NaScPb2O6 (R3) | MACE-MPA-0 (machine-learned potential) (remark: without LO-TO splitting) | top optical phonon: 588 cm⁻¹
HfSiS₄ (I4₁/amd) | BEEF-vdW (remark: without LO-TO splitting) | top optical phonon: 564 cm⁻¹
anti-rutile Ti₂N, +1.5% [110] uniaxial strain, lateral dimensions fixed | HSE06 (remark: without LO-TO splitting) | top optical phonon: 653 cm⁻¹
PdAuZn (I4mm), +2.25% biaxial strain in the (001) plane, other dimensions held | HSE06 (remark: without LO-TO splitting) | top optical phonon: 163 cm⁻¹
BeZnGe2As4 (I-4), +4.5% shear strain between [100] and [001] | PET-MAD-S 1.6+D3(BJ) (machine-learned potential) (remark: without LO-TO splitting) | top optical phonon: 529 cm⁻¹
CdCo₃N (Pm-3m) | r2SCAN (remark: without LO-TO splitting) | top optical phonon: 557 cm⁻¹
PbRhAgS₄ (Imma) | PBEsol (remark: without LO-TO splitting) | top optical phonon: 356 cm⁻¹
NiTa₃ (P4/mmm) | r2SCAN (remark: without LO-TO splitting) | top optical phonon: 187 cm⁻¹
Al₃Ga₄NP₆ (R3m) | SevenNet-0 (machine-learned potential) (remark: without LO-TO splitting) | top optical phonon: 514 cm⁻¹
InAu₂Zr₃ (P4/mmm) | PET-OMat-S (machine-learned potential) (remark: without LO-TO splitting) | top optical phonon: 181 cm⁻¹
In₅PAs₂Sb₂ (C2/m) | r2SCAN (remark: without LO-TO splitting) | top optical phonon: 217 cm⁻¹
Hg₃BeS₂Se₂ (Fmm2), +1% (001) biaxial strain | SevenNet-0+D3(BJ) (machine-learned potential) (remark: without LO-TO splitting) | top optical phonon: 498 cm⁻¹
Ga₂InN₂As (P3m1), +3.6% (10-10) biaxial strain | PBEsol (remark: without LO-TO splitting) | top optical phonon: 587 cm⁻¹
Pd5Au (P4/mmm) | HSE06 (remark: doubtful: it relaxed to a cell whose proportions differ from the given one's by over 8%; without LO-TO splitting) | top optical phonon: 224 cm⁻¹
L12 Ni₃Ge (Pm-3m) | HSE12s (remark: without LO-TO splitting) | top optical phonon: 299 cm⁻¹
Cd₄MgTe₅ (R3m) | PET-MAD-S 1.6 (machine-learned potential) (remark: without LO-TO splitting) | top optical phonon: 271 cm⁻¹